MACE-MPA-0+D3(BJ) (machine-learned potential) run on RbTaS₃ (rubidium tantalum sulfide) [Amm2] finished: highest Gamma-point phonon wavenumber of the calculated cell = 482.3 cm⁻¹
r²SCAN run on Lu₂O₃ (lutetium oxide) [Pnma] finished: highest Gamma-point phonon wavenumber of the calculated cell = 627.6 cm⁻¹
PET-OMat-S (machine-learned potential) run on ZnPdCu₂ intermetallic [P4/mmm] finished: highest Gamma-point phonon wavenumber of the calculated cell = 238.0 cm⁻¹
r²SCAN run on Cs₄Ca₂MgZnAs₄ [I4̄2m] finished: highest Gamma-point phonon wavenumber of the calculated cell = 268.7 cm⁻¹, E_mix (ref. Cs₂CaMgAs₂ and Cs₂CaZnAs₂, both P4̄m2) = 3.511 meV atom⁻¹
GGA-PBEsol run on PbSnTeSe [P2₁/m] finished: highest Gamma-point phonon wavenumber of the calculated cell = 122.3 cm⁻¹
HSE run on CdMg₄STe₄ [Imm2] finished: highest Gamma-point phonon wavenumber of the calculated cell = 338.2 cm⁻¹
r²SCAN run on CsIO₃ [R3m] finished: highest Gamma-point phonon wavenumber of the calculated cell = 794.0 cm⁻¹
HSE run on Li₂TaNbSe₆ (lithium tantalum niobium selenide) [R3] finished: highest Gamma-point phonon wavenumber of the calculated cell = 311.6 cm⁻¹, E_mix (ref. LiTaSe₃ and LiNbSe₃, both R3c) = 0.044 meV atom⁻¹
PET-MAD-S 1.6 (machine-learned potential) run on Ta₅W intermetallic [P2/m] finished: highest Gamma-point phonon wavenumber of the calculated cell = 150.0 cm⁻¹
r2SCAN+rVV10 run on cubic GeTe [Fm-3m] finished: highest Gamma-point phonon wavenumber of the calculated cell = 86.67 cm⁻¹
HSE run on monoclinic Ba₂BiSbO₆ finished: highest Gamma-point phonon wavenumber of the calculated cell = 699.9 cm⁻¹, E_mix (ref. BaBiO₃ and BaSbO₃, both P1̄) = -142.7 meV atom⁻¹
PET-OMat-S (machine-learned potential) run on Cs2CaTeS [Ima2] finished: highest Gamma-point phonon wavenumber of the calculated cell = 275.1 cm⁻¹
PET-OMAD-S (machine-learned potential) run on CaLaPdZn₂ intermetallic [C2] finished: highest Gamma-point phonon wavenumber of the calculated cell = 227.4 cm⁻¹, E_mix (ref. Ca₂PdZn₂ and La₂PdZn₂, both Immm) = 35.28 meV atom⁻¹
HSE run on Cu₂Ga₂Se₂TeS [C2] finished: highest Gamma-point phonon wavenumber of the calculated cell = 327.7 cm⁻¹, E_mix (ref. CuGaSeTe and CuGaSeS, both I212121) = 4.879 meV atom⁻¹
r²SCAN run on Ba₂ZrPbO₆ (barium zirconium lead oxide) [Fm3̄m] finished: highest Gamma-point phonon wavenumber of the calculated cell = 750.0 cm⁻¹
GGA-PBEsol run on Cs₂KH₆N₃ [Cm] finished: highest Gamma-point phonon wavenumber of the calculated cell = 3371 cm⁻¹
r2SCAN+D4 run on AgZn₂AlS₃O [Cm] finished: highest Gamma-point phonon wavenumber of the calculated cell = 695.3 cm⁻¹, E_mix (ref. AgZn₂AlS₄ and AgZn₂AlO₄, both I4̄2m) = 38.80 meV atom⁻¹
r2SCAN+rVV10 run on MgBe₃C₈ (magnesium beryllium carbide) [Immm] finished: highest Gamma-point phonon wavenumber of the calculated cell = 2059 cm⁻¹
HSE run on KNa2Au3SbP [R3m] finished: highest Gamma-point phonon wavenumber of the calculated cell = 332.6 cm⁻¹, E_mix (ref. KNa₂Au₃P₂ and KNa₂Au₃Sb₂, both R3̄m) = 8.340 meV atom⁻¹
PET-OMat-S (machine-learned potential) run on Ru₂CuAl₃ intermetallic [P4/mmm] finished: highest Gamma-point phonon wavenumber of the calculated cell = 383.5 cm⁻¹
MACE-MPA-0 (machine-learned potential) run on CoCu₂Ni intermetallic [C2/m] finished: highest Gamma-point phonon wavenumber of the calculated cell = 268.6 cm⁻¹, E_mix (ref. CoNi₃ and CoCu₃, both R3̄m) = 20.63 meV atom⁻¹
MACE-MPA-0+D3(BJ) (machine-learned potential) run on SbAsOS₂ [Cmc2₁] finished: highest Gamma-point phonon wavenumber of the calculated cell = 553.3 cm⁻¹
r²SCAN run on MgCd3Te4 [Amm2] finished: highest Gamma-point phonon wavenumber of the calculated cell = 249.3 cm⁻¹
r²SCAN run on CsRb4AgO2Te [P4/mmm] finished: highest Gamma-point phonon wavenumber of the calculated cell = 523.7 cm⁻¹, E_mix (ref. Cs₅AgO₂Te and Rb₅AgO₂Te, both P4/mmm) = 2.146 meV atom⁻¹